First-principles data

clean InN(11-20), reaction Ge (adatom) + In (top layer) → Ge (top layer) + In (adatom) (incorporation of an adatom), 1.40 nm² cell
functional: r2SCAN+rVV10
avg. Ge-substrate bond distance (adatom): 2.54 Å
d_avg(Ge–host) for the bonds of top-layer Ge: 1.79 Å

H-covered GaN(0001) with a 2×2 N-adatom reconstruction, neutral Ge atom on Ga's site, 1.05 nm² surface cell
functional: r2SCAN+rVV10
remark: the polar slab has an unscreened field
mean length of the Ge atom's bonds to the host (in the top atomic layer (a covered site)): 1.85 Å
mean length of the Ge atom's bonds to the host (in the top atomic layer (a site that bears an adatom)): 2.06 Å
mean Ge–host bond distance with Ge in the 3rd atomic layer: 1.87 Å
mean length of the Ge atom's bonds to the host (in the fifth atomic layer): 1.87 Å